{"compound": "Al2FeMn", "space_group": "P4/mmm", "method": "r2SCAN", "450 nm reflectance [%]": 46, "550 nm reflectance [%]": 51, "633 nm reflectance [%]": 50, "650 nm reflectance [%]": 51}
{"compound": "AgGeNiSr", "space_group": "P4/nmm", "method": "r2SCAN", "450 nm reflectance [%]": 42, "550 nm reflectance [%]": 54, "633 nm reflectance [%]": 59, "650 nm reflectance [%]": 59}
{"compound": "AuErNi4", "space_group": "F-43m", "method": "r2SCAN", "450 nm reflectance [%]": 59, "550 nm reflectance [%]": 65, "633 nm reflectance [%]": 66, "650 nm reflectance [%]": 66}
{"compound": "AlGa2V6", "space_group": "P-1", "method": "r2SCAN", "450 nm reflectance [%]": 53, "550 nm reflectance [%]": 53, "633 nm reflectance [%]": 56, "650 nm reflectance [%]": 57}
{"compound": "Al4Ir2LaNi", "space_group": "R-3m", "method": "r2SCAN", "450 nm reflectance [%]": 48, "550 nm reflectance [%]": 54, "633 nm reflectance [%]": 55, "650 nm reflectance [%]": 56}
{"compound": "CaIr3Ti2", "space_group": "P4/mmm", "method": "r2SCAN", "450 nm reflectance [%]": 48, "550 nm reflectance [%]": 52, "633 nm reflectance [%]": 54, "650 nm reflectance [%]": 55}
{"compound": "Au2CuMg", "space_group": "Fm-3m", "method": "r2SCAN", "450 nm reflectance [%]": 69, "550 nm reflectance [%]": 68, "633 nm reflectance [%]": 82, "650 nm reflectance [%]": 84}
{"compound": "Fe4RhV", "space_group": "F-43m", "method": "r2SCAN", "450 nm reflectance [%]": 53, "550 nm reflectance [%]": 59, "633 nm reflectance [%]": 59, "650 nm reflectance [%]": 60}
{"compound": "Pd3Y2", "space_group": "Immm", "method": "r2SCAN", "450 nm reflectance [%]": 43, "550 nm reflectance [%]": 44, "633 nm reflectance [%]": 46, "650 nm reflectance [%]": 48}
{"compound": "GaPd2Zr", "space_group": "Pmmn", "method": "r2SCAN", "450 nm reflectance [%]": 48, "550 nm reflectance [%]": 51, "633 nm reflectance [%]": 53, "650 nm reflectance [%]": 53}
{"compound": "AgCu2GeSe4", "space_group": "I-42m", "method": "r2SCAN", "450 nm reflectance [%]": 22, "550 nm reflectance [%]": 22, "633 nm reflectance [%]": 25, "650 nm reflectance [%]": 25}
{"compound": "Nb2NiS6", "space_group": "C2/m", "method": "r2SCAN+rVV10", "450 nm reflectance [%]": 35, "550 nm reflectance [%]": 36, "633 nm reflectance [%]": 35, "650 nm reflectance [%]": 35}
{"compound": "VCr2Ir5", "space_group": "Immm", "method": "r2SCAN", "450 nm reflectance [%]": 66, "550 nm reflectance [%]": 65, "633 nm reflectance [%]": 64, "650 nm reflectance [%]": 64}
{"compound": "Ce2Ni2Sn", "space_group": "Immm", "method": "r2SCAN", "450 nm reflectance [%]": 53, "550 nm reflectance [%]": 53, "633 nm reflectance [%]": 55, "650 nm reflectance [%]": 55}
{"compound": "AgPtSn2", "space_group": "P-3m1", "method": "r2SCAN", "450 nm reflectance [%]": 66, "550 nm reflectance [%]": 70, "633 nm reflectance [%]": 69, "650 nm reflectance [%]": 69}
{"compound": "As7Cu9La2Mn3", "space_group": "P-6", "method": "r2SCAN", "450 nm reflectance [%]": 50, "550 nm reflectance [%]": 53, "633 nm reflectance [%]": 52, "650 nm reflectance [%]": 52}
{"compound": "CuLa2Pt4Sn3", "space_group": "P-4m2", "method": "r2SCAN", "450 nm reflectance [%]": 43, "550 nm reflectance [%]": 51, "633 nm reflectance [%]": 48, "650 nm reflectance [%]": 48}
{"compound": "Co4Sc3Ta", "space_group": "Pmmm", "method": "r2SCAN", "450 nm reflectance [%]": 52, "550 nm reflectance [%]": 49, "633 nm reflectance [%]": 45, "650 nm reflectance [%]": 45}
{"compound": "AuPaRu2", "space_group": "P4/mmm", "method": "r2SCAN", "450 nm reflectance [%]": 46, "550 nm reflectance [%]": 50, "633 nm reflectance [%]": 51, "650 nm reflectance [%]": 51}
{"compound": "AlB2-type CaSi2", "space_group": "P6/mmm", "method": "r2SCAN", "450 nm reflectance [%]": 23, "550 nm reflectance [%]": 55, "633 nm reflectance [%]": 71, "650 nm reflectance [%]": 73}
{"compound": "Cu2RuSc3", "space_group": "Cmmm", "method": "r2SCAN", "450 nm reflectance [%]": 43, "550 nm reflectance [%]": 43, "633 nm reflectance [%]": 42, "650 nm reflectance [%]": 43}
{"compound": "Mg8Rh2Zn", "space_group": "C2/m", "method": "r2SCAN", "450 nm reflectance [%]": 65, "550 nm reflectance [%]": 67, "633 nm reflectance [%]": 65, "650 nm reflectance [%]": 64}
{"compound": "Ca3YSc3Te8", "space_group": "R-3m", "method": "r2SCAN+rVV10", "450 nm reflectance [%]": 26, "550 nm reflectance [%]": 32, "633 nm reflectance [%]": 26, "650 nm reflectance [%]": 25}
{"compound": "YMnRh2", "space_group": "Fm-3m", "method": "r2SCAN", "450 nm reflectance [%]": 46, "550 nm reflectance [%]": 51, "633 nm reflectance [%]": 57, "650 nm reflectance [%]": 58}
{"compound": "MgPd2V", "space_group": "P4/mmm", "method": "r2SCAN", "450 nm reflectance [%]": 58, "550 nm reflectance [%]": 62, "633 nm reflectance [%]": 64, "650 nm reflectance [%]": 65}
{"compound": "NSn2Ti4", "space_group": "I4/mmm", "method": "r2SCAN", "450 nm reflectance [%]": 48, "550 nm reflectance [%]": 47, "633 nm reflectance [%]": 49, "650 nm reflectance [%]": 49}
{"compound": "Ge6Hf4Ir7", "space_group": "Im-3m", "method": "r2SCAN", "450 nm reflectance [%]": 54, "550 nm reflectance [%]": 48, "633 nm reflectance [%]": 47, "650 nm reflectance [%]": 47}
{"compound": "MgP2Rh5Sc", "space_group": "P4/mmm", "method": "r2SCAN", "450 nm reflectance [%]": 54, "550 nm reflectance [%]": 62, "633 nm reflectance [%]": 65, "650 nm reflectance [%]": 65}
{"compound": "La2Rh4SnAs3", "space_group": "P-4m2", "method": "r2SCAN", "450 nm reflectance [%]": 41, "550 nm reflectance [%]": 43, "633 nm reflectance [%]": 48, "650 nm reflectance [%]": 50}
{"compound": "BiIrS2", "space_group": "R-3m", "method": "r2SCAN", "450 nm reflectance [%]": 40, "550 nm reflectance [%]": 42, "633 nm reflectance [%]": 40, "650 nm reflectance [%]": 41}
{"compound": "AsPd8Ti2", "space_group": "Immm", "method": "r2SCAN", "450 nm reflectance [%]": 57, "550 nm reflectance [%]": 59, "633 nm reflectance [%]": 57, "650 nm reflectance [%]": 58}
{"compound": "Al7La2Ni", "space_group": "I4_1md", "method": "r2SCAN", "450 nm reflectance [%]": 57, "550 nm reflectance [%]": 57, "633 nm reflectance [%]": 59, "650 nm reflectance [%]": 59}